We ran DFT (r2SCAN) on CsHgRhCl6 [P312, no. 149] and found that its r2SCAN gap without the coupling is 2.31 eV.

When La3Ni4Cu2 [C2/m, no. 12] is calculated with DFT (r2SCAN), the bulk modulus is 86 GPa.

When LaRhCuAl5 [Imm2, no. 44] is calculated with DFT (r2SCAN), the shear modulus is 58.4 GPa, the Young's modulus is 146 GPa, the Poisson ratio is 0.25, the density is 5.10 g/cm³, the hydrostatic bulk modulus is 98.8 GPa and the universal anisotropy index is 0.17.

We ran DFT (r2SCAN) on Y3As2S [P-3m1, no. 164] and found that its plasma frequency is 4.33 eV, its rms Fermi velocity is 8.27 ×10⁵ m/s, its resistivity times mean free path is 21.9 ×10⁻¹⁶ Ω m², its lowest plasma frequency is 4.18 eV, its highest plasma frequency is 4.41 eV and its resistivity times mean free path along best axis is 21.1 ×10⁻¹⁶ Ω m².

We ran DFT (r2SCAN) on SrBOF3 [P21/c] and found that its hole mass (at 20° from the normal to the bc plane) is 5.6 m_e, its hole mass (at 20° from c) is 9.3 m_e and its hole mass (along b) is 20 m_e.

When calcium pentafluoroaluminate [P2_1/c, no. 14] is calculated with DFT (r2SCAN), the hole mass (at 4° from the normal to the bc plane) is 6.5 m_e, the hole mass (along b) is 28 m_e and the hole mass (at 4° from c) is 50 m_e.

When Y2ZnGe2 [C2/m, no. 12] is calculated with DFT (r2SCAN), the elastic constant (C44) is 61.8 GPa, the elastic constant (C55) is 48.5 GPa, the elastic constant (C66) is 53.4 GPa, the elastic constant (C15) is -7.7 GPa, the elastic constant (C25) is 3.5 GPa and the elastic constant (C35) is -1.8 GPa.

When KYGeCl6 [P-31c] is calculated with r2SCAN+rVV10, the electron density of states mass is 12 m_e, the effective density of conduction states at 300 K is 9.9e+20 per cm³, the distance to the next conduction band is 0.00 eV, the hole mass is 18 m_e, the hole density of states mass is 21 m_e and the effective density of valence states at 300 K is 2.4e+21 per cm³.

When Ba3ScTa2O9 [P-3m1, no. 164] is calculated with DFT (r2SCAN), the electrons per atom (filled shells, O 2p) is 5.0 and the band centre from the Fermi level (filled shells, O 2p) is -5.84 eV.

When K6GaP5 [Pmmn, no. 59] is calculated with r2SCAN+rVV10, the electron mass (along c) is 0.28 m_e, the electron mass (along b) is 0.58 m_e and the electron mass (along a) is 0.63 m_e.

When Ba2Au5Zn5 [Amm2, no. 38] is calculated with DFT (r2SCAN), the energy of formation is -0.5 eV per atom.

We ran r2SCAN + SOC on KCaMnCl6 [C2/c, no. 15] and found that its magnetic anisotropy constant is 0.25 MJ/m³, its magnetic anisotropy energy is 0.40 meV per magnetic atom and its spin magnetisation is 0.18 T.